| crystal | symmetry | system | functional | remark | result |
|---|---|---|---|---|---|
| reaction Al(acac)(CH3)* → Al(acac)* + CH3* on Al/Ru-terminated RuAl(110) | - | acac: acetylacetonate | optB88-vdW//rev-vdW-DF2 | this method puts whole depositions too far uphill | reaction energy for separately adsorbed reactants and products 0.41 eV |
| indium zinc oxide (amorphous, 1 In per 5 Zn) | - | In atom (bonded to 5 O; 3.65 Å from the defect) at an O vacancy holding one H (charge +1; as H on metal; the missing O was bonded to 2 In and 2 Zn; nearest metals Zn at 1.9 Å, In at 2.2 Å, In at 2.4 Å, Zn at 2.7 Å and Zn at 3.6 Å) | LAK on r²SCAN geometries | such values missed their lab check, which had only other elements; a learned potential made the glass | ¹¹⁵In NMR quadrupolar coupling parameter C_Q 320 MHz |
| bare InP (110) substrate | - | surface P atom (bonded to H and 3 In; 0.4 Å below the adsorbate-free surface's top heavy atom) beside the adsorbed product of the step NH3 → NH2* + H* (NH3 dissociates at a bond to H), adsorbed at an areal density of 0.68/nm² | r²SCAN+rVV10 | the product may have lower forms | phosphorus–hydrogen bond length 1.42 Å; minimum P–In bond length 2.53 Å; largest bond length d(P–In) 2.66 Å |
| cubic hafnium(IV) carbide | #225 | cleavage on the (111) plane, interlayer spacing 1.34 Å at the cut, Hf termination on one face and C on the other | PBEsol on rescaled r²SCAN geometries | not checked against measurements; may be of another magnetic state; may depend on the slab's thickness | ideal work of separation to form two surfaces relaxed with (1×1) periodicity 10.71 J/m2 |
| gallium mononitride | - | nearest-neighbor Li_Ga–O_N pair, charge -1, atom: Li with 3 N at 2.00 to 2.01 Å and 1 O at 2.12 Å, part of the defect | r²SCAN ΔSCF | such values missed their lab check, which had only other elements | Li 1s core-level binding energy shift relative to substitutional Li on the Ga site in charge state -2 0.93 eV; initial-state term of ΔEB(Li 1s) (reference: Li on the Ga site, defect charge -2) 0.83 eV; final-state screening term in ΔEB(Li 1s) relative to Li_Ga(q = -2) 0.10 eV |
| antiferrodistortive strontium titanium trioxide | - | Cd_Ti defect, total magnetic moment 1 μB for q = +1 and 0 μB for q = 0, metastable configuration at q = 0 | r²SCAN + one-dimensional multiphonon theory with HSE06 coupling | one charge would lose its carrier to a band; depends on the cell's size; may include a distortion of the host itself; from an extrapolated curve; such values missed their lab check badly, and real capture can be far faster | direct MPE hole capture cross section at room temperature (initial charge 0) 5.5e-18 cm² |
| wurtzite AlN | P63mc | Sc on Al's site next to Ti on Al's site, charge 0, spin 1/2, about Cs symmetry, nucleus: Al with 4 N at 1.87 to 1.89 Å, 3.23 Å from the atom with the most spin, mean of 2 alike | DFT-HSE06 | the isotropic part lacks core polarization | isotropic component of the aluminum-27 hyperfine interaction 3.59 MHz; ²⁷Al dipolar hyperfine coupling b (A∥ = a_iso + 2b) 0.57 MHz |
| reaction Mo(CH2CHCH2)Cp(CO)2* → Mo(CH2CHCH2)(CO)2* + (Cp)* on Mo(321) precovered with 1.8 (Cp) per nm² | - | slab cell with a surface area of 1.67 nm² | rev-vdW-DF2 | this method missed its lab check on clean surfaces' barriers; the barrier may be far too high, as the path may not begin at the reactant's lowest pose; a lower path, on which other bonds change too, may exist; only an estimate, as no saddle converged | apparent activation barrier, referenced to the gas-phase reactant -0.34 eV |
| α-cristobalite SiO2(101) with 4.9 single silanols per nm² | - | etch step (*O)3SiF + Cl2(g) → (*O)2SiClF + *OCl (Cl2 breaking the Si-O back bond), 1.63 nm² cell | r²SCAN+rVV10 | - | d(Si–Cl) of the new bond in the product 2.02 Å; d(O–Cl) of the new bond in the product 1.70 Å |
| a-InGaZnO (In:Ga:Zn = 5:1:3) | - | O atom (bonded to 2 In and 2 Zn at 1.97 to 2.23 Å), non-defective cell, melt-quench realization 6 | LAK on r²SCAN geometries | such values missed their lab check; a learned potential made the glass; the sign means little, as η is near 1 | ¹⁷O NMR quadrupolar coupling parameter C_Q 1.83 MHz |
| zircon-type ZrSiO₄ | - | nearest-neighbor Y_Zr–V_O pair, charge 0, spin 1/2, about Cs symmetry, nucleus: Zr with 8 O at 2.11 to 2.28 Å, 3.66 Å from the atom with the most spin | PBEsol on HSE06 geometries | this charge is never the stable one | ⁹¹Zr quadrupole coupling constant CQ 23.1 MHz; spin-up minus spin-down electron count in the atom's Voronoi cell 0.013 electrons |
| gas-phase protolysis MoHCp(CO)3 + HCl → MoCpCl(CO)3 + H2 | - | - | r²SCAN-D4//ωB97X-D3(BJ) | the same calculation in ωB97M-V missed its lab check on transition metals' reaction enthalpies | ΔH_rxn at 298 K -24.5 kJ mol⁻¹ |
| reaction Cu(CF2C(O)CHC(CF3)O)(cod)* → Cu(cod)* + CF2C(O)CHC(CF3)O* on Al/Cu-terminated η2-CuAl(001) (axes b < c < a) | - | cod: 1,5-cyclooctadiene | rev-vdW-DF2 | this method missed its lab check | activation energy from the adsorbed reactant 0.33 eV |
| bare wurtzite-type ZnO(10-10) | - | band of the Mo-O stretch of O bonded to Mo (one mode per cell) at the reacting site after the step MoO2Cl2 → MoO2Cl* + Cl*, 1.3 nm² per periodic cell | r²SCAN+rVV10 | the product may have lower forms | average interatomic distance in the bonds that stretch 1.665 Å; Cartesian spring constant between the bonded atoms along the internuclear axis 53.0 eV/Å² |
| hydroxylated monoclinic ZrO₂(001) (7.5 nm⁻² bridging OH) | - | etch step *Zr + *OH + HCl(g) + H2O(g) → *Zr-Cl + H2O(g) + H2O(g) (HCl turning OH into H2O, with H2O as the proton's relay), A_cell = 1.07 nm² | r²SCAN+rVV10 | - | highest occupied level of the slab relative to the vacuum level before reaction -7.10 eV; slab LUMO energy vs. vacuum before the reaction step -2.71 eV; highest occupied eigenvalue of the reacted slab, referenced to the vacuum level, with no gas-phase products present -7.00 eV; vacuum-aligned lowest unoccupied level of the product slab, free of gaseous products -3.20 eV |
| InGaZnO₄ (R3m) containing 1.4×10²¹ cm⁻³ of As_In defects (11.1% of In sites) | - | crystal with Ga and Zn in separate layers, periodic array of neutral dopants, at the undoped r2SCAN lattice, lowest competing form, site symmetry m | DFT-r2SCAN | not checked against measurements | energy relative to the preferred form with site symmetry m 0.04 eV; average distance from As to its nearest neighbors 2.177 Å; min. NN distance of As 1.989 Å; d_max(As–NN) 2.373 Å; off-centre displacement of arsenic 0.07 Å |
| amorphous In-Ga oxide (In:Ga = 3:1) | - | O atom (neighbours In at 2.05 Å (which has 4 O), In at 2.11 Å (6 O), In at 2.13 Å (4 O); 2.97 Å from the defect) at an O vacancy with one H 3.7 Å away (charge -1; as H on metal; the missing O was bonded to 2 In and 1 Ga; the metals nearest to the vacant site are In at 2.0 Å, In at 2.0 Å, In at 3.4 Å, In at 3.4 Å and In at 3.5 Å) | r²SCAN ΔSCF | not checked against measurements; a learned potential made the glass; metals trap two of the electrons, and in HSE06 such forms are almost never as stable as charge +1; without the cell's charged background, about 0.2 eV higher per unit of positive charge | O 1s core-level binding energy shift relative to the O average in the defect-free film -0.68 eV |
| H₃O⁺-assisted Si–O scission of Si(NH₂)₃-OSiH₃ (SiON cluster model) by H₃PO₄ in water | - | 3 additional explicit water molecules, 1 M preassociated etchant, alternative associative pathway, not the lowest path found | r²SCAN-D4/SMD//B3LYP-D4 | this method missed its lab check; a structure keeps a stray imaginary mode | Δ‡G at 25 °C (greatest increase from the reactants or any preceding local minimum) 73.2 kJ mol⁻¹ |
| aqueous-phase breaking of the Ge-H bond of GeF₃-H by the F⁻ ion | - | associative pathway, 3 additional explicit waters, etchant concentration 1 mol/L | r²SCAN-D4/SMD//B3LYP-D4 | this method missed its lab check; ωB97M-V's barriers for Ge and SiGe are far above those from measured etch rates | decadic logarithm of the Eyring–Polanyi rate per bond in s⁻¹ at 25 °C with etchant at 1 mol dm⁻³ -1.4 |
| θ-tantalum(III) nitride | #187 | V_Ta-mediated Au_Ta diffusion, path: the lowest for long-range travel within one plane | DFT-PBEsol | a rival form or path lies close; not checked against measurements | lowest principal value of the migration dipole tensor, P_saddle − ⟨P_ground⟩ with the ground state averaged over its orientations (positive when it dilates the lattice) -4.9 eV; intermediate principal value of the saddle-point elastic dipole tensor relative to the orientation-averaged ground state (positive = expansive) -3.2 eV; largest principal value of the saddle-point elastic dipole tensor relative to the orientationally averaged ground-state dipole tensor (positive for lattice expansion) 14.1 eV |
| a-InGaZnO (In:Ga:Zn = 10:1:1) | - | In atom (bonded to 5 O; 2.62 Å from the defect) at interstitial H (charge -1; as H on metal; nearest metals In at 1.8 Å, In at 2.6 Å, In at 2.9 Å, In at 3.0 Å and In at 3.1 Å) | LAK on r²SCAN geometries | such values missed their lab check, which had only other elements; a learned potential made the glass; the structure isn't a minimum in HSE06; usually not the lowest form at this charge | ¹¹⁵In NMR quadrupolar coupling parameter C_Q -161 MHz |
| wurtzite-type AlN with yttrium substituted on 8.33% of the cation sites | - | (0001) epitaxial film, biaxial strain of -1%, alloy modelled by one Al₄₄Y₄N₄₈ SQS, spatially uniform P reversal passing through hexagonal BN-like layers | HSE06 on r²SCAN+rVV10 geometries | - | calculated energy gap (at the transition state) 3.85 eV |
| cubic trinickel silicide | #221 | Pt_Ni defect, Δμi ≤ 0 and vacancy E_f ≥ 0 as the only bounds on the rich limits, no limits from other compounds | PBEsol on r²SCAN geometries | not checked against measurements | dissolution energy of Pt from bulk Pt (Ni-rich) 0.23 eV; dissolution energy of Pt from bulk Pt (Si-rich) -0.48 eV |
| cubic scandium trialuminide | #221 | Ca_Al defect, Δμi ≤ 0 and vacancy E_f ≥ 0 as the only bounds on the rich limits, no limits from other compounds | PBEsol on r²SCAN geometries | not checked against measurements | dissolution energy of Ca from bulk Ca (Al-rich) 1.96 eV; dissolution energy of Ca from bulk Ca (Sc-rich) 1.33 eV |
| atomic N adsorbed on Ru/Si-terminated CsCl-type RuSi(110) precovered with 14.4 Si per nm² | - | slab cell with a surface area of 0.97 nm² | optB88-vdW//rev-vdW-DF2 | the same calculation in rev-vdW-DF2 missed its lab check on clean surfaces; the surface itself rearranges | reaction energy of formation from gaseous NH₃ and gaseous H₂ -0.59 eV; weakening of adsorption relative to the clean surface (positive if weaker) -1.27 eV |
| rhombohedral perovskite lanthanum aluminium oxide | - | nearest-neighbor Mg_Al–V_O pair, lowest-energy structure taken separately for each charge | DD-r²SCAN | rough, as the host's stress is far from linear; not checked against measurements | pressure coefficient of the (+1/0) transition level relative to the valence band maximum 0 meV/GPa; pressure coefficient of the energy separation from the (+1/0) level up to the CBM -8 meV/GPa |
| Si substituting for Al at the coincidence interface of Al3Sc(111) with Si-terminated 3C-SiC(111) | - | areal solute density 1/1.16 nm⁻², commensurate 4:13 surface cells, θ = 13.9°, ε(SiC) = 4.1%, 4.1% | DFT-PBEsol | the same calculation in r2SCAN missed its lab check; an idealized interface, with no sites tried inside the SiC; the conductor would break within itself first | change in Griffith work of interfacial separation per solute atom (Rice-Wang, negative if embrittling), solute on the Al₃Sc fracture surface -0.14 eV |
| Si(100)-(2×1)-H phase with all dimers doubly occupied as H–Si–Si–H | - | band of the bend of CH bonded to two C (mixed with the C-C stretch of CH bonded to two C; the highest in wavenumber of 7 such; one mode per cell) at the reacting site after the step Si-H* + CoCp2 → Si-C5H5* + CoH(C5H5), 1.2 nm² per periodic cell | rev-vdW-DF2 | the product may have lower forms | wave number (harmonic) 1371 cm^-1 |
| InAlP2 (P-4m2) with Cd on 12.5% of the Al sites (1.4×10²¹ cm⁻³) | - | ordered alloy, periodic array of neutral dopants, at the undoped r2SCAN lattice | DFT-r2SCAN | not checked against measurements | ⟨Δa/a⟩ expected on full cell relaxation 0.443 %; (c − c₀)/c₀ expected on cell optimisation 0.250 %; eigenstrain perpendicular to the c axis 0.540 %; solute lattice expansion coefficient (linear strain per solute number density) 3.26 Å³; calculated strain-only band gap change ΔEg on doping 0.033 eV |
| monoclinic gallium sesquioxide | - | nearest-neighbor Mg_Ga–Sn_Ga pair, lowest-energy structure taken separately for each charge | DD-r²SCAN | not checked against measurements | relaxation volume in charge state 0 8.6 Å³; rate of change of formation energy with (001) in-plane biaxial tensile strain at charge 0 -149 meV/%; slope of defect formation energy vs. axial tensile strain, uniaxial stress in the [100] direction, q = 0 -34 meV/% |
| HCl + In(OH)₂(OInCl₂(H₂O))(H₂O) → InCl₃(H₂O) + In(OH)₃(H₂O) in aqueous solution | - | solutes in molecular (undissociated) form, 1 M in pure water, implicit solvation only | r²SCAN-D4/SMD//B3LYP-D4 | checked against only a few measurements | ΔrG(25 °C) -35.1 kJ mol⁻¹ |
| reaction Al(N(CH3)2)(iPr-amd)* → Al(N(CH3)2)* + iPr-amd* on Al-terminated Ni2Al3(10-11) | - | iPr-amd: N,N'-diisopropylacetamidinate | harmonic transition-state theory on rev-vdW-DF2 | this method missed its lab check on barriers; a much lower path may exist; DFT didn't follow the whole path | log10 of the forward rate coefficient in s⁻¹ at 200 °C -2.5; log10 of the forward rate coefficient in s⁻¹ at 300 °C 0.2; log10 of the forward rate coefficient in s⁻¹ at 400 °C 2.1; log10 of the reverse rate coefficient in s⁻¹ per surface site at 300 °C, for unit coverages of the reacting species -1.9 |